r2SCAN+rVV10 gives Y8Bi3SbTe4 [R-3m] a partial DOS of Y 4d states at E_F per eV and Y atom of 0.64, a partial DOS of Bi 6s states at E_F per eV and Bi atom of 0.004, a partial DOS of Bi 6p states at E_F per eV and Bi atom of 0.095, a partial DOS of Sb 5s states at E_F per eV and Sb atom of 0.005, a partial DOS of Sb 5p states at E_F per eV and Sb atom of 0.074 and a partial DOS of Te 5s states at E_F per eV and Te atom of 0.006.
r2SCAN predicts that TlZr2TaO8 [Cmmm] has a Ta 5d electron count per atom (filled states) of 2.3, a band center ε_5d − E_VBM of occupied Ta states of -3.76 eV, an O 2p electron count per atom (filled states) of 4.9 and a band center ε_2p − E_VBM of occupied O states of -2.32 eV.
r2SCAN predicts that MgCrPd6 [P4/mmm] has a nearest-neighbour bond length d(Cr–Pd) of 2.74 Å, a Pd–Pd nearest-neighbor distance of 2.74 Å and a nearest-neighbour bond length d(Mg–Pd) of 2.76 Å.
r2SCAN+rVV10 gives Cs2Li2P2S6 [C2/m] a formation energy from the elements of -1.06 eV atom⁻¹.
r2SCAN gives Ni3Zn2Si [Cmmm] a ⟨V_Bader⟩(Ni) of 11.7 Å^3, a ⟨V_Bader⟩(Zn) of 11.2 Å^3 and a ⟨V_Bader⟩(Si) of 10.7 Å^3.
r2SCAN+U+rVV10 gives CoICl [Pna21] a valence-band separation E_v1 − E_v2 within the VBM spin channel of 0.08 eV.
HSE06 predicts that Rb2NaDyCl6 [Fm-3m] (remark: 4f levels left out) has a theoretical bandgap of 6.50 eV.
r2SCAN predicts that Li2TaVS4 [P-6m2] has a N(E_F) including spin-orbit coupling of 0.08 per eV per atom and a SOC-corrected cohesive energy of 4.77 eV atom⁻¹.
r2SCAN shifted to the HSE06 gap gives NaPt2Se3 [P63mc] an index of refraction at 589 nm for light polarized perpendicular to the c-axis of 4.28 and a real part of the refractive index for E ∥ c at 589 nm of 2.63.
r2SCAN+rVV10 gives La5Sn2P2 [Cmce] a ⟨V_Bader⟩(La) of 24.8 Å^3, a ⟨V_Bader⟩(Sn) of 36.3 Å^3 and a ⟨V_Bader⟩(P) of 33.2 Å^3.
r2SCAN+rVV10 predicts that Rb2MoSe2S [C2/m] has an effective hole mass parallel to b of 1.9 mₑ, an effective hole mass along a direction tilted 3° from the normal to the b–c plane of 3.8 mₑ and a hole band mass in a direction inclined at 3° to [001] of 4.8 mₑ.
r2SCAN shifted to the HSE06 gap predicts that K2IrH6 [Fm-3m] has an α at 589 nm (direct transitions only) of 0.00 per μm and an ideal solar conversion efficiency of a 0.5 micron thick PV cell without phonon-assisted absorption of 9.0 %.
r2SCAN gives Ag2Zn4Ga [C2/m] an unscreened free-electron (Drude) plasma energy of 6.95 eV, a minimum Drude plasma frequency over polarization directions of 6.76 eV, a first (lowest) plasmon energy of 11.55 eV, a LSPR quality factor −ε′/ε″ (λ = 633 nm) of 0.56, a total solar absorptance of an opaque surface of 27 % and a VLT (10 nm film) of 14 %.
r2SCAN+U gives KZnMoF6 [Imma] a mean combined spin moment of each Mo atom and the polarization it induces of 3 μ_B.
r2SCAN+U predicts that NaLiWCl6 [P-31c] has an electron effective mass of 5.90 mₑ.
r2SCAN predicts that BaNdGaO4 [P212121] has an electron effective mass along the b axis of 0.86 mₑ, an electron effective mass along [001] of 0.94 mₑ and an electron effective mass along [100] of 0.98 mₑ.